| crystal | symmetry | method | result |
|---|---|---|---|
| K2FeCr2O8·2H2O | P-1 | r2SCAN+U | electron DOS effective mass 6.4 m_0; effective density of states for electrons at T = 300 K 4e+20 per cm³; energy offset of the next same-spin conduction band 0.03 eV; exchange splitting between the conduction band minima of the two spin channels 0.03 eV; DOS effective mass m*_DOS (holes) 19 m_0; hole effective density of states (Nv) at 300 K 2.1e+21 per cm³ |
| Li2CeMnS4 | Imma | r²SCAN | electron DOS effective mass 26 m_0; effective density of states for electrons at T = 300 K 3.3e+21 per cm³; energy offset of the next same-spin conduction band 0.00 eV; hole effective mass 0.99 m_0; DOS effective mass m*_DOS (holes) 2.1 m_0; hole effective density of states (Nv) at 300 K 7.7e+19 per cm³ |
| CsTlOsCl6 | C2 | r2SCAN+rVV10 | electron DOS effective mass 13 m_0; effective density of states for electrons at T = 300 K 1.2e+21 per cm³; energy offset of the next same-spin conduction band 0.01 eV; hole effective mass 4.4 m_0; DOS effective mass m*_DOS (holes) 6.2 m_0; hole effective density of states (Nv) at 300 K 3.9e+20 per cm³ |
| AgHfF5 | Immm | r²SCAN | electron DOS effective mass 0.65 m_0; effective density of states for electrons at T = 300 K 1.3e+19 per cm³; energy distance from the lowest conduction band to the next 1.10 eV; hole effective mass 3.2 m_0; DOS effective mass m*_DOS (holes) 8.1 m_0; hole effective density of states (Nv) at 300 K 5.8e+20 per cm³ |
| Ba3ScNp2O9 | Cm | r²SCAN | electron DOS effective mass 7.2 m_0; effective density of states for electrons at T = 300 K 4.9e+20 per cm³; energy offset of the next same-spin conduction band 0.01 eV; exchange splitting between the conduction band minima of the two spin channels 0.45 eV; hole effective mass 15 m_0; DOS effective mass m*_DOS (holes) 8.3 m_0 |
| FrY5S8 | C2/m | r2SCAN+rVV10 | electron DOS effective mass 0.98 m_0; effective density of states for electrons at T = 300 K 2.4e+19 per cm³; energy distance from the lowest conduction band to the next 0.36 eV; hole effective mass 1.6 m_0; DOS effective mass m*_DOS (holes) 2.9 m_0; hole effective density of states (Nv) at 300 K 1.3e+20 per cm³ |
| tetragonal As2O5 | - | r²SCAN | electron DOS effective mass 0.40 m_0; effective density of states for electrons at T = 300 K 6.3e+18 per cm³; energy distance from the lowest conduction band to the next 2.00 eV; hole effective mass 5.1 m_0; DOS effective mass m*_DOS (holes) 4.5 m_0; hole effective density of states (Nv) at 300 K 2.4e+20 per cm³ |
| CaY2HfO6 | R3 | r²SCAN | electron DOS effective mass 0.59 m_0; effective density of states for electrons at T = 300 K 1.1e+19 per cm³; energy distance from the lowest conduction band to the next 0.93 eV; hole effective mass 6.5 m_0; DOS effective mass m*_DOS (holes) 14 m_0; hole effective density of states (Nv) at 300 K 1.3e+21 per cm³ |
| Ba3Bi2 | I-42d | r2SCAN+rVV10 | electron DOS effective mass 0.16 m_0; effective density of states for electrons at T = 300 K 1.7e+18 per cm³; energy distance from the lowest conduction band to the next 0.50 eV; hole effective mass 0.62 m_0; DOS effective mass m*_DOS (holes) 0.93 m_0; hole effective density of states (Nv) at 300 K 2.2e+19 per cm³ |
| CsNb2PS10 | Pc | r2SCAN+rVV10 | electron DOS effective mass 6.1 m_0; effective density of states for electrons at T = 300 K 3.7e+20 per cm³; energy distance from the lowest conduction band to the next 0.00 eV; hole effective mass 2.8 m_0; DOS effective mass m*_DOS (holes) 6.1 m_0; hole effective density of states (Nv) at 300 K 3.8e+20 per cm³ |
| Ca3Mg2Cu2As4 | P-3m1 | r²SCAN | electron DOS effective mass 1.7 m_0; effective density of states for electrons at T = 300 K 5.5e+19 per cm³; energy distance from the lowest conduction band to the next 0.05 eV; hole effective mass 0.28 m_0; DOS effective mass m*_DOS (holes) 0.78 m_0; hole effective density of states (Nv) at 300 K 1.7e+19 per cm³ |
| Na3NbF7 | Cm | r²SCAN | electron DOS effective mass 13 m_0; effective density of states for electrons at T = 300 K 1.2e+21 per cm³; energy offset of the next same-spin conduction band 1.63 eV; exchange splitting between the conduction band minima of the two spin channels 0.55 eV; hole effective mass 36 m_0; DOS effective mass m*_DOS (holes) 16 m_0 |
| K5NaF6 | C2/m | r²SCAN | electron DOS effective mass 0.55 m_0; effective density of states for electrons at T = 300 K 1e+19 per cm³; energy distance from the lowest conduction band to the next 2.61 eV; hole effective mass 8.8 m_0; DOS effective mass m*_DOS (holes) 22 m_0; hole effective density of states (Nv) at 300 K 2.5e+21 per cm³ |
| CsPuVI6 | P312 | r2SCAN+U+rVV10 | electron DOS effective mass 15 m_0; effective density of states for electrons at T = 300 K 1.4e+21 per cm³; energy offset of the next same-spin conduction band 0.00 eV; exchange splitting between the conduction band minima of the two spin channels 1.70 eV; DOS effective mass m*_DOS (holes) 20 m_0; hole effective density of states (Nv) at 300 K 2.2e+21 per cm³ |
| SrGa4O7 | Pmn21 | r²SCAN | electron DOS effective mass 0.36 m_0; effective density of states for electrons at T = 300 K 5.4e+18 per cm³; energy distance from the lowest conduction band to the next 1.03 eV; hole effective mass 5.6 m_0; DOS effective mass m*_DOS (holes) 11 m_0; hole effective density of states (Nv) at 300 K 9.6e+20 per cm³ |
| Na3PrTb2Te6 | C2/m | r2SCAN+rVV10 | electron DOS effective mass 1.2 m_0; effective density of states for electrons at T = 300 K 3.3e+19 per cm³; energy distance from the lowest conduction band to the next 0.27 eV; hole effective mass 0.56 m_0; DOS effective mass m*_DOS (holes) 1.0 m_0; hole effective density of states (Nv) at 300 K 2.6e+19 per cm³ |